DFT results

We ran r2SCAN meta-GGA on Fr3Am(PO4)2 (P-3m1) and found that its mean Bader basin volume (Fr) is 36.5 Å³, its mean Bader basin volume (Am) is 18.2 Å³, its mean Bader basin volume (P) is 2.8 Å³ and its mean Bader basin volume (O) is 16.7 Å³.
When GeB4O7 (Pmn21) is calculated with r2SCAN meta-GGA, the mean Bader basin volume (Ge) is 15.1 Å³, the mean Bader basin volume (B) is 1.2 Å³ and the mean Bader basin volume (O) is 11.4 Å³.
We ran r²SCAN+rVV10 on Rb3Tl4InI8 (R-3m) and found that its mean Bader basin volume (Rb) is 29.8 Å³, its mean Bader basin volume (Tl) is 34.5 Å³, its mean Bader basin volume (In) is 34.6 Å³ and its mean Bader basin volume (I) is 55.8 Å³.
When Y6P2Se3S (C2/m) is calculated with r2SCAN meta-GGA, the mean Bader basin volume (Y) is 15.6 Å³, the mean Bader basin volume (P) is 30.3 Å³, the mean Bader basin volume (Se) is 32.0 Å³ and the mean Bader basin volume (S) is 27.8 Å³.
We ran r²SCAN+rVV10 on C18H9F4N3O4 (P-1) and found that its mean Bader basin volume (C) is 9.3 Å³, its mean Bader basin volume (H) is 6.3 Å³, its mean Bader basin volume (O) is 16.0 Å³, its mean Bader basin volume (N) is 14.4 Å³ and its mean Bader basin volume (F) is 14.3 Å³.
We ran r2SCAN meta-GGA on Nd2Zn5Sn (Cmcm) and found that its mean Bader basin volume (Nd) is 21.2 Å³, its mean Bader basin volume (Zn) is 18.1 Å³ and its mean Bader basin volume (Sn) is 31.6 Å³.
We ran r2SCAN meta-GGA on Sr3Ca2Ag4 (C2/m) and found that its mean Bader basin volume (Sr) is 24.8 Å³, its mean Bader basin volume (Ca) is 19.6 Å³ and its mean Bader basin volume (Ag) is 44.2 Å³.
We ran r2SCAN meta-GGA on SrCa2Mg2In2 (R-3m) and found that its mean Bader basin volume (Sr) is 23.7 Å³, its mean Bader basin volume (Ca) is 18.0 Å³, its mean Bader basin volume (Mg) is 14.3 Å³ and its mean Bader basin volume (In) is 65.5 Å³.
When SrIn4Ga2 (Cmmm) is calculated with r2SCAN meta-GGA, the mean Bader basin volume (Sr) is 21.7 Å³, the mean Bader basin volume (In) is 26.4 Å³ and the mean Bader basin volume (Ga) is 25.7 Å³.
We ran r2SCAN meta-GGA on TmCuS2 (Pnma) and found that its mean Bader basin volume (Tm) is 14.2 Å³, its mean Bader basin volume (Cu) is 13.2 Å³ and its mean Bader basin volume (S) is 26.2 Å³.
When Ba4Sr4Mg (I4/m) is calculated with r2SCAN meta-GGA, the mean Bader basin volume (Ba) is 49.2 Å³, the mean Bader basin volume (Sr) is 63.4 Å³ and the mean Bader basin volume (Mg) is 63.7 Å³.
When LaNi2RuGa4 (R-3m) is calculated with r2SCAN meta-GGA, the mean Bader basin volume (La) is 24.0 Å³, the mean Bader basin volume (Ni) is 14.8 Å³, the mean Bader basin volume (Ru) is 16.2 Å³ and the mean Bader basin volume (Ga) is 15.7 Å³.